Calculated properties

With DFT-r2SCAN, we obtain for AgLaSb2 [#129] a mass density of 7.56 g cm⁻³ and a DOS at EF of 0.20 per eV per atom. With DFT-r2SCAN, we obtain for sulvanite-type Cu3TaSe4 [P-43m] a mass density of 6.27 g cm⁻³, an E_compound − E_competing phases of -90 meV atom⁻¹ and a cohesive energy of 4.32 eV atom⁻¹.